Calculated properties

Calculations on N at a vacancy of Cu near Cu on Al's site in Al₃Cu₂ (P3̄m1) (substituting one 2d Al atom) with RPBE (remark: not checked against measurements) yield a formation energy relative to that of interstitial N next to a vacancy of Al, vacancy on the 2d Al site, in a hole beside the vacant site of -1.21 eV.